Computed values

At the ωB97X-D3(BJ) level, the reaction of Zn(C2H5)2 with SiH2Cl2 to form Zn(SiHCl2)(C2H5) and C2H6 in the gas phase shows a r(Zn–Si) for the bond formed in the first product of 2.36 Å, a Mayer bond index for the Zn-Si bond formed in the first product of 0.86, a q_Zn (Hirshfeld, product 1) of 0.43 e, a length of the newly formed H–C bond in the second product of 1.10 Å and a Mayer bond order between the newly bonded H and C atoms in the second product of 0.98.
According to ωB97X-D3(BJ), the gas-phase silylation ZnCl2 + SiH4 → Zn(SiH3)Cl + HCl has a r(Zn–Si) for the bond formed in the first product of 2.34 Å, a Mayer bond index for the Zn-Si bond formed in the first product of 0.98, a q_Zn (Hirshfeld, product 1) of 0.42 e, a length of the newly formed H–Cl bond in the second product of 1.28 Å and a Mayer bond order between the newly bonded H and Cl atoms in the second product of 0.99.
According to ωB97X-D3(BJ), gaseous Zn(SiH3)⁻ (singlet, anion of: (silyl)zinc) has a Zn–Si interatomic distance of 2.768 Å.
According to ωB97X-D3(BJ), gaseous Zn(SiCl3)Cl⁺ (doublet, cation of: chloro(trichlorosilyl)zinc) has a Zn–Si interatomic distance of 2.566 Å, a central atom–ligand distance d(Zn–Cl) of 2.064 Å and a ∠Cl–Zn–Si of 179 °.